We ran r²SCAN on the Si_Al defect in AlB2N3 in P63mc (12.5% Si) and found that its length of lattice vector a is 2.732 angstrom, its unit-cell parameter c is 13.63 angstrom, its mean distance between the dopant and its 4 nearest neighbours is 1.751 angstrom and its relative change in volume per atom is -0.787 %.